Formula, Space group, Case, Method, Calculated band gap [eV], experiment
Sn4GeSiC2, Pm, +1.5% strain applied along the [100] axis, DFT-PBEsol, 0.0, -
SnGeSeTe, P21/m, -, DFT-HSE06, 0.7, -
C2H6O2S, Cmcm, -, HSE06+D3, 8.1, -
Ti9Al3C2N, P-3m1, "-3.6% biaxial strain in the (10-10) plane, other dimensions held", DFT-r2SCAN, 0.0, -
Ta8Re, I4/mmm, -, MS-PBEl, 0.0, -
Ta4Pt5Pd, P4/mmm, at the lattice parameters of V4Pt5Pd, DFT-HSE06, 0.0, -
Co3Ni5Si4, P3m1, on the lattice of Co3Ni5Ge4, BEEF-vdW, 0.0, -
dinickel germanide (Ni2Ge), P-62m, -, rev-vdW-DF2, 0.0, -
FePt3, P4/mmm, -, DFT-HSE06, 0.0, -
Ru2CoNiAl4, P4mm, -, DFT-r2SCAN, 0.0, -
K2HfClBr5, I4mm, -, DFT-r2SCAN, 3.5, -
PbInAsSe, R3m, at the lattice parameters of CdInAsSe, DFT-PBEsol, 0.0, -
Tl3AsS3, R3m, -1.6% biaxial strain in the (0001) plane, vdW-DF-cx, 0.7, -
AuCu2GaS4, Fmm2, -, DFT-HSE06, 0.0, -
Hf5Zn4Al, P4/mmm, -, HSE12s+SOC, 0.0, -
CaRuC, P4/nmm, at 4.5 GPa, PBEsol+DMFT, 0.0, -
Lu3ScGe4, Cm, -2% biaxial strain in the (010) plane, DFT-HSE06, 0.0, -
SrRu2SiP, I4mm, -, PBEsol+DMFT, 0.0, -
Co4PdPt3, P-6m2, -, DFT (LDA), 0.0, -
Pd2AgCu3, I4/mmm, "67% unlike-species pairs, I4/mmm ordering", DFT-r2SCAN, 0.0, -
Sb6TeO12, R-3, -, DFT-r2SCAN, 3.3, -
FeS6F2, P-1, ferromagnetic order, DFT-HSE06, 2.5, -
COSe, R3m, -, HSE06+D3, 5.3, -
L21 TiCu2Al, -, -2.4% (111) biaxial strain, DFT-HSE06, 0.0, -
Be2Zn2STe3, Pmm2, at a pressure of 0.5 GPa, B1WC, 2.4, -
Ga2Al2B3As7, R3m, -, DFT-r2SCAN, 0.4, -
SrCd5Bi4, P-3m1, "+1% [11-20] uniaxial strain, lateral dimensions fixed", DFT-HSE06, 0.0, -
VIrRhCo, Pmmm, at a pressure of 8 GPa, DFT-HSE06, 0.0, -
Tl3AgH4, Imm2, -, DFT-HSE06, 0.6, -
CdSn3O4, I4mm, at a pressure of 8 GPa, HSE06+D3, 0.6, -
In7N3Sb2As2, P1, at a pressure of 2 GPa, DFT-HSE06, 0.0, -
TaPt, Pm-3m, on the lattice of TaCo, MS2, 0.0, "unstrained TaPt (phase not stated): band gap = 0 eV (a metal, no gap)"